| Compound | Space group | Theory | Result |
|---|---|---|---|
| MgCo₅P₈O₂₈ | #2 | r2SCAN+U shifted to the HSE06 gap | theoretical optical absorption onset relative to Eg 0.01 eV; direct absorption onset at α = 10 μm⁻¹ 0.39 eV; α_direct at λ = 589 nm 7.2 per μm; limiting efficiency of a 0.5-micrometre-thick solar cell based on the direct absorption spectrum 6.3 % |
| AgCuHf₄ | #123 | r2SCAN | mean imaginary dielectric constant ε₂ due to interband transitions at wavelengths of 800 to 2500 nm 37 |
| PdCrTe6 | P-1 | r2SCAN+rVV10 | absolute local spin moment on Cr including SOC 2.80 Bohr magnetons |
| LaPt2Si | Cmcm | r2SCAN | theoretical Eg (with SOC) 0.00 eV |
| SnWF6 | C2/c | r2SCAN+U | principal EFG component Vzz at the Sn site -15.7 ×10²¹ V/m²; EFG asymmetry parameter η at the Sn site 0.26; principal EFG component Vzz at the W site 18.8 ×10²¹ V/m²; EFG asymmetry parameter η at the W site 0.44 |
| CsRbSe₂H₂ | #87 | r2SCAN+rVV10 | nearest-neighbour bond length d(H–Se) 1.49 Å; nearest-neighbour bond length d(Rb–Se) 3.64 Å; nearest-neighbour bond length d(Cs–Se) 3.68 Å |
| Pd₇La₃Si₄ | #12 | r2SCAN | average Bader volume per La atom 20.0 Å³; average Bader volume per Pd atom 19.4 Å³; average Bader volume per Si atom 15.9 Å³ |
| Sn₃BiSe₆ | #11 | r2SCAN+rVV10 | volume 27.5 Å^3/atom |
| RbMgAuTe2 | Cmme | r2SCAN+rVV10 | theoretical lowest direct bandgap 2.51 eV; theoretical Eg (with SOC) 2.16 eV |
| OsNaKCl₆ | #149 | r2SCAN+rVV10 | maximum local spin magnetic moment μ_spin within a sphere 1.19 Bohr magnetons |
| PuCuAcO₆ | #5 | r2SCAN+U | principal EFG component Vzz at the Cu site -15.9 ×10²¹ V/m²; EFG asymmetry parameter η at the Cu site 0.05; magnitude of e²qQ/h at the Cu site 84.4 MHz; maximum copper nuclear quadrupole resonance (NQR) frequency 42.2 MHz; principal EFG component Vzz at the Ac site -26.3 ×10²¹ V/m²; EFG asymmetry parameter η at the Ac site 0.46 |
| BaBi₂CoO₁₀P₂ | #14 | r2SCAN+U | magnitude of e²qQ/h at the Co site 100 MHz; maximum cobalt nuclear quadrupole resonance (NQR) frequency 21.3 MHz |
| AlInY₆ | #123 | r2SCAN | unscreened plasma energy of the conduction electrons 2.69 eV; smallest principal value of unscreened ħω_p 2.63 eV; lowest bulk plasmon energy 12.57 eV; localized surface plasmon resonance quality factor −ε1/ε2 at 633 nm 0.66; solar absorptance of an opaque sample 42 %; T_vis of a 10 nm film 36 % |
| Cu₂NaO₂ | #62 | r2SCAN | volume 11.8 Å^3/atom |
| In₆SrBa | #187 | r2SCAN | bulk resistivity times mean free path along the axis where the product is largest 24.7 ×10⁻¹⁶ Ω m² |
| HgRbCl₃ | #12 | r2SCAN+rVV10 | theoretical energy band gap 3.14 eV |
| YFe2GeC | Cmcm | r2SCAN | average Bader volume per Y atom 13.8 Å³; average Bader volume per Fe atom 12.5 Å³; average Bader volume per Ge atom 18.3 Å³; average Bader volume per C atom 13.8 Å³ |
| HfLiRbSe₃ | #63 | r2SCAN+rVV10 | principal EFG component Vzz at the Rb site 3.54 ×10²¹ V/m²; EFG asymmetry parameter η at the Rb site 0.18; magnitude of e²qQ/h at the Rb site 11.4 MHz; maximum rubidium nuclear quadrupole resonance (NQR) frequency 5.74 MHz; principal EFG component Vzz at the Li site -0.021 ×10²¹ V/m²; EFG asymmetry parameter η at the Li site 0.47 |
| Pt₂SrGe | #62 | r2SCAN | real relative permittivity (n² − k²) at 633 nm 5.0; optical dielectric constant (imaginary part, 633 nm) 16 |
| InZn₃Ag₄ | #71 | r2SCAN | interband part of Im ε(ω) at a photon energy of 0.5 eV 78; interband part of Im ε(ω) at a photon energy of 0.75 eV 65; interband part of Im ε(ω) at a photon energy of 1 eV 26; interband part of Im ε(ω) at a photon energy of 1.25 eV 24; interband part of Im ε(ω) at a photon energy of 1.5 eV 25; interband part of Im ε(ω) at a photon energy of 2 eV 23 |
| La6Si7Br3 | Pmmn | r2SCAN | intraband plasma frequency 1.70 eV; RMS Fermi velocity 3.41 ×10⁵ m/s; bulk resistivity × electron mean free path 63.2 ×10⁻¹⁶ Ω m²; ωp,min 0.23 eV; maximum plasma frequency 2.63 eV; resistivity–mean free path product along the best axis 27.8 ×10⁻¹⁶ Ω m² |
| InRh₆Zr₅ | #71 | r2SCAN | C_abs/V of a small sphere in water (400–700 nm) 13 μm²/μm³; C_abs/V of a small sphere in water (700–1350 nm) 6.3 μm²/μm³ |
| cubic cesium potassium antimonide | - | r2SCAN+rVV10 | bulk modulus (K) 15.9 GPa |
| AgYTe₂ | #38 | HSE06 | theoretical Eg (with SOC) 0.00 eV |
| V₃Zn₂O₈ | #12 | r2SCAN+U | hole effective mass along b 5.0 m_0; hole effective mass at 19° from the c axis 7.0 m_0; m* of holes at 19° from the normal to (100) 32 m_0 |
| Au₄Ag₄Ge | #139 | r2SCAN | C_abs/V of a small sphere in water (400–700 nm) 24 μm²/μm³; C_abs/V of a small sphere in water (700–1350 nm) 2.6 μm²/μm³ |
| C₂₀H₃₄N₄O₈ | #2 | r2SCAN+rVV10 | N 2p PDOS per atom integrated over occupied states 4.0; occupied N 2p band centre relative to the VBM -5.78 eV |
| Al₃CuSr | #107 | r2SCAN | interband part of Im ε(ω) at a photon energy of 3 eV 17; interband part of Im ε(ω) at a photon energy of 5 eV 4.6 |
| Zn₄CuMg₅ | #123 | r2SCAN | unscreened plasma energy of the conduction electrons 8.05 eV; smallest principal value of unscreened ħω_p 7.82 eV; lowest bulk plasmon energy 12.06 eV; localized surface plasmon resonance quality factor −ε1/ε2 at 633 nm 3.1; solar absorptance of an opaque sample 14 %; T_vis of a 10 nm film 24 % |
| VZrCrO₆ | #102 | r2SCAN+U shifted to the HSE06 gap | theoretical optical absorption onset relative to Eg 0.21 eV; direct absorption onset at α = 10 μm⁻¹ 2.58 eV; α_direct at λ = 589 nm 0.00 per μm; limiting efficiency of a 0.5-micrometre-thick solar cell based on the direct absorption spectrum 15.6 % |
| SnAgNaCl₆ | #163 | r2SCAN+rVV10 | nearest-neighbour bond length d(Sn–Cl) 2.46 Å; nearest-neighbour bond length d(Ag–Cl) 2.73 Å; nearest-neighbour bond length d(Na–Cl) 2.73 Å |
| PbIn₂AgBa | #107 | r2SCAN | principal EFG component Vzz at the Ba site 3.79 ×10²¹ V/m²; EFG asymmetry parameter η at the Ba site 0.00; magnitude of e²qQ/h at the Ba site 21.7 MHz; maximum barium nuclear quadrupole resonance (NQR) frequency 10.8 MHz; principal EFG component Vzz at the Ag site -0.99 ×10²¹ V/m²; EFG asymmetry parameter η at the Ag site 0.00 |